formula, space group, case, functional, remark, result
amorphous In-Ga-Zn oxide (In:Ga:Zn = 2:3:1), -, "O atom (bonded to 3 Ga; 2.85 Å from the defect) at an O vacancy (charge +2; the missing O was bonded to 1 In and 2 Ga; nearest metals Ga at 2.4 Å, In at 2.5 Å, Ga at 3.4 Å, In at 3.4 Å and Ga at 3.4 Å)", HSE06 on r2SCAN geometries, such values missed their lab check; a learned potential made the glass; includes a lasting rearrangement of the glass, C_Q(¹⁷O) 6.33 MHz
amorphous In-Ga-Zn oxide (In:Ga:Zn = 1:1:4), -, "O atom (of a hydroxyl; neighbours Zn at 2.04 Å (which has 4 O), Ga at 2.07 Å (5 O), Zn at 2.31 Å (4 O); H at 0.988 Å; 0.99 Å from the defect) at interstitial H (charge -1; as a hydroxyl; nearest metals Zn at 2.4 Å, Ga at 2.6 Å, Zn at 2.6 Å, Ga at 2.7 Å and Zn at 2.8 Å)", r2SCAN meta-GGA, "not checked against measurements; a learned potential made the glass; the structure isn't a minimum in HSE06; it may ionize in a larger cell; metals trap two of the electrons, and in HSE06 such forms are almost never as stable as charge +1; includes a lasting rearrangement of the glass; without the cell's charged background, about 0.2 eV higher per unit of positive charge; with the core hole its sign may differ", "O 1s BE shift (initial state only) vs. mean O BE of the defect-free film 0.09 eV; ΔEB(O 1s, initial state) with respect to the same site in the defect-free cell 0.17 eV"
wurtzite AlN, P63mc, "Sc on Al's site next to a vacancy of Al, charge 0, spin 3/2, about Cs symmetry, nucleus: Sc with 4 N at 2.00 to 2.11 Å, part of the defect, 4.44 Å from the atom with the most spin", PBEsol on HSE06 geometries, transition-metal guests' couplings missed their lab check, isotropic ⁴⁵Sc hyperfine coupling constant A_iso -3.83 MHz; ⁴⁵Sc dipolar hyperfine coupling constant T (A∥ = a_iso + 2T) 1.50 MHz
HCOOH* dissociating to COOH* + H* on Ru(0001) at 3.1 Me-amd/nm², -, "1.59 nm² cell, Me-amd: N,N'-dimethylacetamidinate", r2SCAN+rVV10//rev-vdW-DF2, the same calculation in rev-vdW-DF2 missed its lab check on clean surfaces' barriers, "transition-state energy relative to the adsorbed reactant 0.14 eV; Ea,rev (from separately adsorbed products) 1.26 eV"
bare monoclinic HfO2(-111), -, "one impact of a neutral 25 eV F atom, incident along the normal, on a line that passes 0.80 Å from O 1.2 Å below the top and 1.59 Å from Hf 1.2 Å below the top, slab at 0 K, depths below the host's highest atom, negative above it", r2SCAN molecular dynamics, "one trajectory, not a mean", kinetic energy (KE) of the substrate atoms at a simulation time of 0.6 fs 0.00 eV; kinetic energy (KE) of the substrate atoms at a simulation time of 4.5 fs 0.00 eV; kinetic energy (KE) of the substrate atoms at a simulation time of 8.4 fs 0.02 eV; kinetic energy (KE) of the substrate atoms at a simulation time of 12.3 fs 0.03 eV; kinetic energy (KE) of the substrate atoms at a simulation time of 16.3 fs 0.35 eV; kinetic energy (KE) of the substrate atoms at a simulation time of 21.2 fs 5.82 eV
WNi4, "I4/m, #87", "single-crystalline, specularity parameter p = 0, average over crystal orientations", RPBE + a Boltzmann size-effect model, not checked against measurements; its bulk resistivity comes from a calculation that missed its lab check, electrical resistivity as a 5 nm thin film at 295 K 44.6 μΩ cm; electrical resistivity as a 10 nm thin film at 295 K 37.6 μΩ cm; electrical resistivity as a 20 nm thin film at 295 K 34.1 μΩ cm; electrical resistivity as a 50 nm thin film at 295 K 32.1 μΩ cm
"aqueous-phase reaction Si(OH)3-Si(SiH3)2GeH3 + H2O (Si–Si cleavage, SiGe cluster model)", -, "associative pathway in pure water, 3 extra explicit H2O", ωB97M-V/SMD//B3LYP-D4, this method missed its lab check, "relative Gibbs energy of the post-reaction complex (25 °C, separated reactants as zero) -84.4 kJ mol⁻¹"
bare Au(111), -, "ordered monolayer of the phosphonic acid C11H26NO3P (R-PO(OH)2 → RPO3H* + ½ H2, R = 11-aminoundecyl)", optB88-vdW on rev-vdW-DF2 geometries, "not checked against measurements; without the herringbone reconstruction; a small difference, which magnifies errors", grafting energy per additional molecule between grafting densities of 3.43 and 3.92 nm⁻² (negative = favourable) -1.9 eV; grafting energy per additional molecule between grafting densities of 3.92 and 4.58 nm⁻² (negative = favourable) -2.4 eV
oxygen atom transfer between IrH(CO)3 and N2O to give IrH(O)(CO)3 and N2 in the gas phase, -, -, ωB97M-V//ωB97X-D3(BJ), "this method missed its lab check on transition metals' reaction enthalpies; a species has a lower, rearranged form", enthalpy change of the reaction at 298 K -75.0 kJ mol⁻¹; reaction free energy ΔG at 100 °C and 1 bar -74.1 kJ mol⁻¹; reaction free energy ΔG at 200 °C and 1 bar -73.9 kJ mol⁻¹; reaction free energy ΔG at 300 °C and 1 bar -73.7 kJ mol⁻¹; reaction free energy ΔG at 400 °C and 1 bar -73.5 kJ mol⁻¹
RuAl, "Pm-3m, #221", "Pt randomly substituted for Ru, defect-to-lattice-site ratio 2.8:100, corresponding to 6% of the ruthenium positions", DFT (PBEsol), -, d_min(Pt–Pt) 2.97 angstrom; closest Pt···Ru contact 2.93 angstrom; closest Pt···Al contact 2.58 angstrom; d_min(Ru–Ru) 2.95 angstrom; closest Ru···Al contact 2.54 angstrom; d_min(Al–Al) 2.88 angstrom
Si diffusion along the bcc W Σ5[001](210) STGB, -, -, r2SCAN meta-GGA, this method missed its lab check; may depend on the cell's width, "Em of the Si–vacancy complex on W sites, ∥ [001] 2.24 eV; Em of the Si–vacancy complex on W sites, ∥ [1-20] 3.32 eV; barrier to silicon migration by an interstitial or interstitialcy mechanism along [001] 1.53 eV"
tetragonal SrTiO3, -, "Pd substitutional on Ti (Pd_{Ti}), spin state with total moment 0 μB for defect charge 0 and 1 μB for defect charge -1", DD-r2SCAN + one-dimensional multiphonon theory with HSE06 coupling, "depends on the cell's size; may include a distortion of the host itself; other routes probably dominate; such values missed their lab check badly, and real capture can be far faster", "hole trapping cross-section at 300 K, direct multiphonon mechanism, trap charge -1 before capture 8.4e-20 cm²"
additional Ni atom in F-doped silica glass (SiOF) with 7% F, -, average of the lowest-energy sites of the cells, HSE06 on r2SCAN geometries, not checked against measurements; the glass is a bond-switching model, (2+/+) defect level above the top of the valence band 2.32 eV; (+/−) defect level above the top of the valence band 5.35 eV
Ti, P63/mmc, "free-standing 1.16 nm diameter [2-1-10] nanowire, 18 atoms per repeat", r2SCAN meta-GGA, -, "proportion of bulk bonds up to 3.45 Å long missing from the unrelaxed as-cut structure 22 %; proportion of under-coordinated atoms in the unrelaxed, as-cut geometry 67 %"
reaction Al(CH3CH(CH2)CH3)* + H* → Al* + CH3CH(CH3)CH3* on Al-terminated D023-ZrAl3(110), -, -, optB88-vdW//rev-vdW-DF2, the same calculation in rev-vdW-DF2 missed its lab check, Ea relative to separately adsorbed reactants 1.88 eV
reaction Cu(hfac)(cod)* → Cu(CF3C(O)CC(CF3)O)(cod)* + H* on Al-terminated θ-CuAl2(001) precovered with 1.6 hfac per nm², -, "1.83 nm² cell, cod: 1,5-cyclooctadiene, hfac: hexafluoroacetylacetonate", r2SCAN+rVV10//rev-vdW-DF2, "the same calculation in rev-vdW-DF2 missed its lab check on clean surfaces' barriers; the surface itself rearranges; the layer rearranges into a higher form than its reference, and a lower one may exist; the clean surface was searched harder than the layer; it binds differently on the clean surface", "ETS(covered) − ETS(clean), both relative to the gas phase 0.49 eV"